Simulation summary

| Compound | Space group | Theory | Result |
|---|---|---|---|
| hexagonal WNbS2Se2 | No. 187 | r2SCAN+D3(BJ) | softest optical mode frequency at q = 0 (negative if unstable) 23.23 cm^-1 |
| tetragonal Rb2CdF2Br2 | No. 139 | r2SCAN+D3(BJ) | softest optical mode frequency at q = 0 (negative if unstable) 47.44 cm^-1; mean high-frequency relative permittivity 2.769; n∞ (orientational average) 1.664; birefringence (ne − no) 0.084 |